First-principles data

Crystal & Functional & Remark & Thermochemical threshold energy at 0 K [eV] \\
\hline
the gas-phase dissociative electron attachment e⁻ + SiCl2 → SiCl + Cl⁻ & PBE0-D3(BJ)//ωB97X-D3(BJ) & not checked against measurements & 0.88 \\